First-principles data

Compound & Symmetry & System & Method & Remark & Result & expt. \\
\hline
S$_3$SeTe$_4$W$_4$ & Cm & - & HSE06+D3(BJ) & doubtful & electron effective mass 0.55 m_e & - \\
AgCa$_3$ & Pm$\bar{3}$m & - & vdW-DF3-opt1 & - & V/N 29.9 Å³ per atom & - \\
CuAuSn & F-43m & - & SevenNet-0 (machine-learned potential) & - & C$_{11}$ 72.32 GPa; C$_{12}$ 83.64 GPa; C$_{44}$ 1.96 GPa & - \\
CsKS & P4$_2$/mmc & - & SG4 & - & Θ$_D$ (elastic) 134.2 K & - \\
RhTa$_2$W & Fm$\bar{3}$m & - & hybrid DFT (HSE06) & - & C$_{44}$ 104.9 GPa; Poisson's ratio ν$_H$ in the Hill approximation 0.316; polycrystalline longitudinal sound velocity 4.958 km s⁻¹; polycrystalline transverse sound velocity 2.570 km s⁻¹; Θ$_D$ (elastic) 338.1 K & - \\
Fr$_2$I$_6$InLa & Fm$\bar{3}$m & - & DFT (r2SCAN) & - & ΔH$_f$ -1.65 eV per atom & - \\
Al$_2$As$_2$InSb & Imm2 & - & DFT (r2SCAN) & - & highest Γ-point phonon frequency of the simulation cell 356.7 1/cm & - \\
Ta$_3$W$_2$ & C2/m & - & HISS & - & near-Fermi-level density of states (DOS, window half-width ≈ 0.2 eV) 0.635 states/eV per atom; G$_H$ 79.53 GPa; Young's modulus (Voigt–Reuss–Hill average) 216.0 GPa; Poisson's ratio ν$_H$ in the Hill approximation 0.358; polycrystalline longitudinal sound velocity 4.496 km s⁻¹; polycrystalline transverse sound velocity 2.115 km s⁻¹ & Ta0.6W0.4 (alloy, Im-3m): Young's modulus 290 GPa (polycrystal, powder metallurgy, read from smoothed curve) \\
Ba2PdAuP2 & P-6m2 & - & DFT-PBEsol & without LO-TO splitting & highest Γ-point phonon frequency 263 1/cm & - \\
Ga3AlP2Sb2 & Cmm2 & +4.5% uniaxial strain along [001], other dimensions held & GW (G0W0 from HSE06) & - & computed energy band gap 0.92 eV & - \\
GaLiSe$_2$ & P$\bar{4}$m2 & - & BEEF-vdW & - & lowest zone-center optical phonon frequency (negative if imaginary) 18.44 1/cm & - \\
ordered Sr$_{0.5}$Ca$_{0.5}$O & R$\bar{3}$m & - & hybrid DFT (HSE06) & - & computed direct gap E$_g$,dir 5.191 eV & - \\
AsGePZn & Cc & - & DFT-PBEsol & - & m$_h$* (harmonic average over directions) 0.132 m_e; G$_H$ 45.50 GPa; Young's modulus (Voigt–Reuss–Hill average) 113.7 GPa; Poisson's ratio ν$_H$ in the Hill approximation 0.249; polycrystalline longitudinal sound velocity 5.312 km s⁻¹; polycrystalline transverse sound velocity 3.070 km s⁻¹ & - \\
Rb4HCl2Br & P2/m & - & GW (G0W0 from HSE06) & - & computed energy band gap 6.32 eV & - \\
BCuTi & Cmcm & biaxially strained by -1.5% in the (001) plane & DFT (LDA) & - & V/N 10.1 Å³ per atom & - \\
Ga$_4$LaPt$_3$ & P4/mmm & - & N12 & - & near-Fermi-level density of states (DOS, window half-width ≈ 0.2 eV) 0.476 states/eV per atom & - \\